[ωB97M-V//ωB97X-D3(BJ)] gaseous Cr(CO)5(OH2), name: aquapentacarbonylchromium: change in the cation's energy on relaxing from the neutral's geometry = -0.53 eV, change in the anion's energy on relaxing from the neutral's geometry (the anion is in loosely held pieces) = -0.82 eV
[ωB97M-V//ωB97X-D3(BJ)] gaseous NbPhCl4, name: tetrachloro(phenyl)niobium: change in the cation's energy on relaxing from the neutral's geometry = -0.51 eV, change in the anion's energy on relaxing from the neutral's geometry = -0.38 eV
[ωB97M-V//ωB97X-D3(BJ)] gaseous AsMe2(NEtMe), name: (ethylmethylamino)dimethylarsine: change in the cation's energy on relaxing from the neutral's geometry = -0.66 eV
[ωB97M-V//ωB97X-D3(BJ)] gaseous SeMe(NEt2), name: (diethylamido)(methyl)selenium (remark: the ion is at best metastable): change in the cation's energy on relaxing from the neutral's geometry = -1.06 eV
[ωB97M-V//ωB97X-D3(BJ)] gaseous ScCl3(thf), name: trichloro(tetrahydrofuran)scandium: change in the cation's energy on relaxing from the neutral's geometry = -0.95 eV